Simulation summary

Within B2GP-PLYP-D3(BJ)//ωB97X-D3(BJ), the gas-phase dissociative ionization e⁻ + GeF4(NCMe) → GeF4⁺ + MeCN + 2 e⁻ (NCMe: acetonitrile) (remark: not checked against measurements) is found to have a thermochemical reaction threshold ΔE(0 K) of 15.25 eV.
The initial uptake of HfCl4 after the inhibitor 1,2,4-triazole (100 Pa; a full layer wherever it stays) on bare Cu(111) versus amorphous SiO2 with 4.1 OH per nm² (precursor at 10 Pa) was studied in transition-state theory on rev-vdW-DF2//r²SCAN+rVV10 (no better than guessing on published processes) (remark: this method missed its lab check on sticking probabilities; first steps on ideal surfaces, not a film's selectivity; one patch of a glass that a learned potential made; the slab has a lower form; this approach missed its lab check on selectivity; uptake on Cu(111) is rough), where its log10 of the relative uptake rate on Cu(111) versus SiO2 at 150 °C equals 0.1.
Within LAK on r²SCAN geometries, an O vacancy (charge +1; the missing O was bonded to 3 Ga; nearest metals Ga at 1.7 Å, Ga at 1.9 Å, Ga at 2.2 Å, Ga at 3.4 Å and Ga at 3.5 Å) in a-InGaO (In:Ga = 1:5) (remark: not checked against measurements; a learned potential made the glass; this form is never the stable one in HSE06) is found to have an rms EPR linewidth ΔB_rms (whole pattern, In, Ga and H hyperfine structure) of 63.7 mT, a standard deviation of the full EPR spectrum due to In, Ga and H hyperfine splittings excluding the largest-contributing nucleus of 38.8 mT and a normalized participation ratio of the spin density (~180-atom cell) of 0.043.
Within r2SCAN, ZrO2 (polar orthorhombic, No. 29) doped with Y and Nb on 3.12% and 3.12% of the cation sites respectively (stress-free, one quasi-random Zr30YNbO64 cell, uniform polarization reversal with oxygen crossing the cation planes, through Pbcm) (remark: not checked against measurements) is found to have a polarization reversal barrier of 141.0 meV per formula unit, a ΔE between final and initial polarization states, E_final − E_initial, with dopants kept on their original sites of 0.3 meV per formula unit and a Ps along c (ΔP/2) of 68.2 μC/cm².
Within PBEsol (partly with r²SCAN force constants) + T-matrix and Boltzmann transport, La on Ga's site in wurtzite GaN (space group P63mc) (neutral, 1e20 defects/cm³) (remark: the same calculation in r2SCAN missed its lab check; from a small supercell, whose images affect the defect strongly) is found to have a mode-averaged phonon-defect scattering rate at 1 THz with only the interatomic force constants (IFCs) perturbed of 0.32 ns⁻¹, a mode-averaged phonon-defect scattering rate at 1.5 THz with only the interatomic force constants (IFCs) perturbed of 1.9 ns⁻¹, a mode-averaged phonon-defect scattering rate at 2 THz with only the interatomic force constants (IFCs) perturbed of 8.9 ns⁻¹, a mode-averaged phonon-defect scattering rate at 3 THz with only the interatomic force constants (IFCs) perturbed of 170 ns⁻¹, a mode-averaged phonon-defect scattering rate at 4 THz with only the interatomic force constants (IFCs) perturbed of 73 ns⁻¹ and a mode-averaged phonon-defect scattering rate at 6 THz with only the interatomic force constants (IFCs) perturbed of 31 ns⁻¹.
Within r²SCAN + Boltzmann transport, CsCl-type NiAl(110) roughened by a two-layer-high mound of about one monolayer of its own atoms (93 Å² surface cell) (remark: this method missed its lab check on pure metals) is found to have a fraction of drift momentum lost in surface scattering, 1 - p (0 if specular) of 0.890, an excess resistivity × film thickness per surface, thick-film limit, mean over current directions of 12.32 μΩ cm nm, a resistivity increase due to surface scattering times film thickness, per surface, for thick films carrying current along [001] of 8.55 μΩ cm nm and a resistivity increase due to surface scattering times film thickness, per surface, for thick films carrying current along [1-10] of 16.11 μΩ cm nm.
Within r2SCAN, an intrinsic-type stacking fault lying on (111) in substitutionally disordered ZB-ZnSe0.25S0.75 (without segregation) is found to have a normal displacement across the fault (positive for expansion) of 0.019 Å.
the rock-salt ZrN Σ17 (223)[1-10] symmetric tilt grain boundary was studied in r2SCAN (remark: not checked against measurements), where its work of separation W_sep to relaxed, clean crystal surfaces equals 3.33 J/m2 and its bulk cleavage energy on the grain boundary planes equals 5.31 J/m2.
Within r²SCAN+rVV10, a 5-atom Al cluster on bare MgO(100) (lowest form found, unreacted with the surface) (remark: this method missed its lab check; the program warned about an electronic state) is found to have a −E_form per atom of the adsorbed cluster, relative to isolated adatoms (positive = stable) of 1.15 eV, a binding energy of one atom to the rest of the adsorbed cluster, relative to an isolated adatom (positive if bound) of 1.11 eV, a formation energy per atom relative to the bulk metal of 1.12 eV, an Eb/n relative to isolated gas-phase atoms (positive = bound) of 2.62 eV and an energy cost of dividing into two surface-bound clusters with 3 and 2 atoms of 1.94 eV.
Within PBE0-D3(BJ), gaseous RhBr3 (remark: a ground state's spin is unsure) is found to have an E(S = 1) − E(S = 0) of -6.4 kJ/mol and an energy of the quintet relative to the singlet of 13.6 kJ/mol.
the first transition state for Si-O bond breaking in aqueous etching of SiO2 (cluster model Si(OH)3-OSi(OH)F2, H2O attack assisted by H3PO4) (3 further explicit waters, etchant at 1 mol/L, associative path; at this point: Si-O forms) was studied in B3LYP-D4/C-PCM, where its Si–O distance to the leaving group equals 1.689 Å, its magnitude of the imaginary wavenumber equals 99 cm⁻¹, its d(Si–O) of the forming bond equals 2.215 Å and its angle between the incoming and leaving groups at the reaction center equals 179 °.
Within r²SCAN+rVV10, wurtzite ZnO co-doped with Na (16.7% of cation sites) and Al (16.7% of cation sites) (stress-free, one quasi-random Zn32Na8Al8O48 cell, uniform polarization reversal through the layered hexagonal structure) is found to have a mean anion displacement relative to the cations of 1.209 Å and a path-averaged dynamical charge of the anion of -2.02 e.
A C atom (in C6H15HfN2; bonded to 3 H and N; one of 2 alike) of the adsorbed product of the step O-Hf(NEtMe)3* → O-Hf(NEtMe)(NMeCHMe)* + HNEtMe (earlier: Hf(NEtMe)4 binds at O-H and loses NEtMe as HNEtMe) on HfO2(-111) (monoclinic, hydroxylated, 2.3 terminal OH nm⁻² + 2.3 bridging OH nm⁻²) (coverage 0.76 per nm²) was studied in PBEsol ΔSCF on r²SCAN+rVV10 geometries (remark: not checked against measurements; the product may have lower forms), where its C 1s CLS (reference: C bound to 3 H and 1 N in gas-phase TEMAHf) equals -0.22 eV.
Cl substituting for Si at the Σ5 (310)[001] symmetric tilt grain boundary in fluorite CoSi2 (substituting on the most open Si site, one solute atom per 0.89 nm²) was studied in r2SCAN (remark: not checked against measurements), where its impurity segregation energy with respect to a substitutional lattice site in bulk CoSi2 (negative if bound) equals -2.27 eV.
Within r²SCAN-D4//ωB97X-D3(BJ), the gas-phase dissociative electron attachment e⁻ + CaBr2 → CaBr⁻ + Br (remark: not checked against measurements) is found to have a thermochemical reaction threshold ΔE(0 K) of 3.35 eV.
Hf(NH)Br on the Hf/N-terminated (100) surface of HfN was studied in rev-vdW-DF2 (remark: this method missed its lab check; the program warned about an electronic state), where its ΔE_form (ref. Hf(s), HBr(g), NH3(g), H2(g)) equals -3.38 eV.